Computed values

monoclinic La₃Ir₃Ga₂ [P2₁/m], neutral Ga on the Ir site (Ga_Ir) (8-fold site), 32-atom supercell, referenced to the pure elements by SOGGA (remark: doubtful: it includes the strain energy of another functional's geometry) → E_form 0.2 eV
MgY3Pd4 [P4/mmm], neutral B interstitial, 32-atom cell, from the pure elements by hybrid DFT (HSE06) (remark: doubtful: it includes the strain energy of another functional's geometry) → E_form 1.3 eV
monoclinic Co₃In₂O₈ [C2/m], neutral missing In atom (V_In), 26-atom supercell, referenced to the pure elements by DFT (PBEsol) → E_form 4.8 eV
triclinic HgZnC₄N₄Se₄ [P1], neutral interstitial Se (Seᵢ), 28-atom supercell, referenced to the pure elements by hybrid DFT (HSE06) → E_form 0.9 eV
trigonal Ta₂MoSe₄Te₂ [P3m1], neutral missing Se atom (V_Se) (site 1 of 4), 36-atom supercell, referenced to the pure elements by rVV10 (remark: doubtful: the cells may differ in a second way, such as a distortion that only some of them made, so their differences needn't come from the stated change) → E_form 2.3 eV
monoclinic Ba₃Sc₂Sb₄ [C2/m], neutral missing Sb atom (V_Sb) (3-fold site), 36-atom supercell, referenced to the pure elements by r2SCAN+D3(BJ) (remark: doubtful: it includes the strain energy of another functional's geometry) → E_form 4.0 eV
hexagonal TiTaMo₂Co₁₂ [P6̄m2], neutral Ta on the Mo site (Ta_Mo), 48-atom supercell, referenced to the pure elements by PET-OMat-S (machine-learned potential) → E_form -0.7 eV
tetragonal Au₁₂AgZn₃ [P4/mmm], neutral interstitial Au (Auᵢ), 32-atom supercell, referenced to the pure elements by r2SCAN+rVV10 → E_form 2.6 eV
SnGeSe2 [Cm], neutral Ge vacancy (site 1 of 4), 48-atom cell, from the pure elements by DFT (PBEsol) (remark: doubtful: it relaxed to a cell whose proportions differ from the given one's by over 8%) → E_form 0.2 eV
monoclinic Ga₃Al₅As₈ [Pm], neutral As on the Ga site (As_Ga) (site 2 of 3), 64-atom supercell, referenced to the pure elements by MACE-MPA-0 (machine-learned potential) → E_form 1.5 eV
trigonal CdZn₇S₆Te₂ [P3m1], neutral interstitial Zn (Znᵢ), 48-atom supercell, referenced to the pure elements by DFT (PBEsol) → E_form 2.2 eV
tetragonal LaYPd₆ [P4/mmm], neutral missing Pd atom (V_Pd) (next to 8 Pd and 4 Y), 32-atom supercell, referenced to the pure elements by DFT (r2SCAN) (remark: doubtful) → E_form 1.8 eV